Simulation summary

When the gas-phase dissociative ionization e⁻ + CdMe → Cd⁺ + CH3 + 2 e⁻ is calculated with r2SCAN-D4//ωB97X-D3(BJ) (remark: not checked against measurements), the thermochemical threshold energy at 0 K is 9.28 eV.
We ran detailed balance with unit sticking on optB88-vdW//rev-vdW-DF2 on CH3NCH2* on the Si-terminated RhSi(011) surface (MnP structure type, axes b < a < c) (remark: the same calculation in rev-vdW-DF2 missed its lab check on binding energies) and found that its log10 of the desorption rate constant in s⁻¹ (200 °C) is 1.7, its log10 of the desorption rate constant in s⁻¹ (300 °C) is 4.2 and its log10 of the desorption rate constant in s⁻¹ (400 °C) is 6.0.
When Pt5P2 in C2/c (r2SCAN structure, axes b < c < a) is calculated with r2SCAN, the mean Fermi velocity is 4.67 ×10⁵ m/s.
We ran r2SCAN+rVV10 on the reaction C6H11O* + H2 → C6H12O + H* at a full inhibitor layer of 3-hexyne (bound by hexyne + H* → C6H11*; 2.5 per nm²) on amorphous HfO2 with 6.7×10¹⁴ OH/cm² (A = 1.19 nm² per cell) (remark: one patch of a glass that a learned potential made; the reference surface relaxed to a lower form) and found that its length of the new H-Hf bond in the product is 1.89 Å.
We ran transition-state theory on rev-vdW-DF2//r2SCAN+rVV10 on the reaction Ru(EtCp)2 → C14H17Ru* + H* (by C-H scission; Ru(EtCp)2 = bis(ethylcyclopentadienyl)ruthenium) on bare Mo(110) (1.12 nm² cell, gas at 10 Pa) (remark: this method missed its lab check on sticking probabilities; crowded by its periodic images) and found that its log10 of the reverse rate constant in s⁻¹ (250 °C) is 1.7 and its log10 of the reaction probability per collision (250 °C) is 0.0.
We ran r2SCAN+rVV10 on the etch step (*Si)(*SiH)2SiH + MeOH(g) → (*Si)(*SiH)2Si(OCH3) + H2(g) (MeOH replacing H) on Si(110) with a single hydrogen atom chemisorbed on each first-layer silicon atom (simulation cell of 1.25 nm²) (remark: its k-points omit Γ, so the gap may be too wide) and found that its lowest unoccupied level of the slab (after the step, with any gaseous product gone, relative to vacuum) is -2.97 eV.
When an O atom (bonded to 2 In and 2 Zn; 3.71 Å from the defect) at interstitial H (charge -1; as a hydroxyl; nearest metals Ga at 2.4 Å, In at 2.5 Å, Zn at 2.6 Å, In at 2.7 Å and Zn at 2.7 Å) in amorphous phase of InGaZnO4 (270 K/ps quench) is calculated with LAK on r2SCAN geometries (remark: such values missed their lab check; a learned potential made the glass; it may ionize in a larger cell; metals trap two of the electrons, and in HSE06 such forms are almost never as stable as charge +1; includes a lasting rearrangement of the glass), the quadrupole coupling C_Q of ¹⁷O is -2.79 MHz.
When the etch step *In + *PH2 + HCl(g) → *In-Cl + PH3(g) (HCl turning PH2 into PH3; once the site has reacted with 2 HCl) on bare InP(110) (1.47 nm² cell) is calculated with transition-state theory on ωB97M-V//r2SCAN+rVV10 (remark: not checked against measurements; a higher saddle may lie on the way; the barrier may be largely the molecule's release from another site; the reference surface relaxed to a lower form), the log10 of the rate of crossing the barrier in s⁻¹ (from the gas at 1 Torr, per free site, 25 °C) is -0.3, the log10 of the rate of crossing the barrier in s⁻¹ (from the gas at 1 Torr, per free site, 250 °C) is 0.6, the log10 of the rate of crossing the barrier in s⁻¹ (from the gas at 1 Torr, per free site, 600 °C) is 1.3, the log10 of the rate constant of crossing the barrier in s⁻¹ (from the adsorbed state, 25 °C) is 2.1, the log10 of the rate constant of crossing the barrier in s⁻¹ (from the adsorbed state, 250 °C) is 6.9 and the log10 of the rate constant of crossing the barrier in s⁻¹ (from the adsorbed state, 600 °C) is 9.4.
When a Zn atom (neighbours O at 1.90, 1.93 and 1.96 Å; nearest metal Zn at 2.97 Å; 1.92 Å from the defect) with the most spin in its sphere at an O vacancy (charge +1; the missing O was bonded to 4 Zn; nearest metals Zn at 1.8 Å, Zn at 1.8 Å, Zn at 1.9 Å, Zn at 2.1 Å and Ga at 3.4 Å) in amorphous In-Ga-Zn-O (In:Ga:Zn = 5:1:6) is calculated with HSE06 on r2SCAN geometries (remark: not checked against measurements; a learned potential made the glass; it may ionize in a larger cell; the isotropic part lacks core polarization; this form is never the stable one in HSE06), the isotropic ⁶⁷Zn hyperfine coupling is 154 MHz, the principal ⁶⁷Zn hyperfine value (smallest in size) is 144 MHz, the principal ⁶⁷Zn hyperfine value (middle in size) is 148 MHz and the principal ⁶⁷Zn hyperfine value (largest in size) is 170 MHz.
We ran rev-vdW-DF2 on PH2 adsorbed on Mo/N-terminated β-Mo2N(001) (remark: some starts fell apart, so it may be short-lived) and found that its net Bader charge on the adsorbate is -0.37 e, its work function change on adsorption (one adsorbate per 1.08 nm²) is -0.02 eV and its highest harmonic wavenumber of the adsorbate is 2305 cm-1.
We ran r2SCAN-D4//ωB97X-D3(BJ) on dissociative electron capture by gaseous AlCl2(NH2) to give AlCl(NH2)⁻ and atomic chlorine (remark: not checked against measurements) and found that its thermochemical threshold energy at 0 K is 3.51 eV.
When the gas-phase reaction VOCl3 + H2O → VOCl2(OH) + HCl is calculated with transition-state theory on ωB97M(2)//PBE0-D3(BJ) (remark: not checked against measurements; the barrier from the reactants' complex may be much higher), the log10 of the rate per molecule in s⁻¹ under 100 Pa of the co-reactant (200 °C) is -4.2, the log10 of the rate per molecule in s⁻¹ under 100 Pa of the co-reactant (300 °C) is -2.9 and the log10 of the rate per molecule in s⁻¹ under 100 Pa of the co-reactant (400 °C) is -2.0.
When acetic acid adsorbed on hydroxylated anatase TiO2(001), with 4.7 terminal OH per nm² (0.78 intact molecules per nm²) is calculated with RPA+rSE@PBEsol//r2SCAN+rVV10 (remark: not checked against measurements; the real surface's reconstruction is left out), the adsorption energy (negative if bound) is -0.81 eV.
We ran LAK on r2SCAN geometries on SnO2 (P42/mnm) with F on 1.04% of the O sites (5.7×10²⁰ cm⁻³) (periodic array of neutral dopants, at the undoped r2SCAN lattice, no spin-orbit coupling) (remark: not checked against measurements) and found that its shift of the valence band edge on doping (aligned at the host's cores) is -0.018 eV, its spectral weight kept by the valence band edge is 97 %, its share of the valence band edge on F is 0.0 %, its shift of the conduction band edge on doping (aligned at the host's cores) is -0.060 eV, its spectral weight kept by the conduction band edge is 99 % and its share of the conduction band edge on F is 0.2 %.
When the etch reaction AlF3(s) + NMe3(g) → AlF3(NMe3)(g) of AlF3 bulk in R-3c is calculated with r2SCAN+rVV10, the overall reaction energy per atom removed is 1.31 eV.
We ran r2SCAN on w-Al0.67Sc0.33N with 18.8% Ge and 6.25% compensating vacancies on the cation sublattice (fully relaxed, one Al20Sc16Ge9N48 SQS, lowest unconstrained polarization switching pathway found for 48 f.u.) (remark: not checked against measurements) and found that its switching barrier is 50.2 meV per formula unit.
We ran r2SCAN-D4/SMD//B3LYP-D4 on the aqueous reaction HCl + Sn(OH)3(OGa(OH)2(H2O)) → Ga(OH)3(H2O) + SnCl(OH)3 (undissociated molecules at 1 mol/L in pure water, no explicit solvent) (remark: checked against only a few measurements) and found that its Gibbs energy of reaction at 25 °C is -53.5 kJ/mol.
We ran harmonic transition-state theory on rev-vdW-DF2 on the reaction CCHCHCHCCHCH2CO* → CCHCHCHCCCH2CO* + H* on Rh(211) (remark: this method missed its lab check on barriers) and found that its log10 of the forward rate constant in s⁻¹ (200 °C) is 8.6, its log10 of the forward rate constant in s⁻¹ (300 °C) is 9.5, its log10 of the forward rate constant in s⁻¹ (400 °C) is 10.1 and its log10 of the backward rate constant in s⁻¹ (300 °C, per site at unit coverages) is 7.0.
When the reaction O-AlMe2* + H2O + H2O → O-AlMe(OH)* + CH4 + H2O (co-reactant's ligand exchange; following O-H* + AlMe3 → O-AlMe2* + CH4; the grafted Al is bonded to one O and one OH of the surface) on hydroxylated α-cristobalite SiO2(101) with 4.9 single silanols per nm² (A = 1.63 nm² per surface cell) is calculated with ωB97M-V//r2SCAN+rVV10 (remark: not checked against measurements), the reaction energy (from the separated reactants to the separated products) is -1.55 eV, the reaction energy (from the separated reactants to the separated products, at the best site found) is -1.82 eV, the reaction energy (from the separated reactants to the adsorbed products, before desorption) is -2.18 eV and the desorption energy of both gaseous products is 0.63 eV.
We ran ωB97X-D3(BJ) on gaseous PH(NH2)⁺ (singlet, cation of: amidohydridophosphorus) and found that its P-H distance (center to ligand) is 1.420 Å, its P-N distance is 1.597 Å and its H-P-N angle is 96 degrees.
We ran RPBE ΔSCF on r2SCAN+rVV10 geometries on a Cl atom (bonded to Si of the surface) of reacted BCl3 (split into BCl2 (on Ni and Si) and Cl (on Si)) on bare NiSi(010), in the setting Pnma, whose b is the shortest axis (coverage 0.89 per nm²) (remark: not checked against measurements; the thin slab distorts; the surface is metastable, as it has a lower form; other products may be lower) and found that its core-level Cl 2p3/2 binding-energy shift (relative to Cl bonded to B in gaseous BCl3, after adding the adsorbate-free surface's work function) is -3.77 eV.
When the gas-phase reaction Se(OH) → Se + OH is calculated with PBE0-D3(BJ) (remark: not checked against measurements), the bond dissociation enthalpy at 298 K is 274.5 kJ/mol and the reaction entropy at 298 K and 1 bar is 108 J/(mol K).
When the gas-phase reaction Hf(MeCp)2Me(OMe) + HF → Hf(MeCp)2F(OMe) + CH4 is calculated with transition-state theory on CCSD(T)//PBE0-D3(BJ) (remark: not checked against measurements; the barrier from the reactants' complex may be much higher), the log10 of the rate per molecule in s⁻¹ under 100 Pa of the co-reactant (200 °C) is 0.3, the log10 of the rate per molecule in s⁻¹ under 100 Pa of the co-reactant (300 °C) is 0.7 and the log10 of the rate per molecule in s⁻¹ under 100 Pa of the co-reactant (400 °C) is 0.9.
When an O atom (neighbours Ga at 1.82 Å (which has 4 O), Zn at 1.96 Å (4 O), Zn at 1.98 Å (4 O)) in amorphous In-Ga-Zn oxide (In:Ga:Zn = 1:1:4) (defect-free, quenched sample 1, 1 eV broadening, energy scale calibrated to ZnO's measured peak) is calculated with r2SCAN with half a core hole (remark: such values missed their lab check; a learned potential made the glass), the onset of the O K-edge absorption (where the cross-section reaches 0.25 Mb) is 532.11 eV, the centroid of the O K-edge absorption (over 528 to 548 eV) is 538.74 eV, the peak energy of the O K-edge absorption (1st of 3 peaks) is 534.9 eV, the peak energy of the O K-edge absorption (2nd of 3 peaks) is 537.5 eV and the peak energy of the O K-edge absorption (3rd of 3 peaks) is 543.1 eV.